Pb2SiS4 (space group P21/c) | HSE06 hybrid DFT | computed minimum direct band gap: 3.00 eV | computed fundamental gap including spin–orbit effects: 2.49 eV | computed smallest direct gap including spin–orbit coupling (SOC): 2.51 eV